## Y4Pd3Cu (space group Pmm2)
AM05 results
density of states within about 0.4 eV of the Fermi level: 0.687 states/eV per atom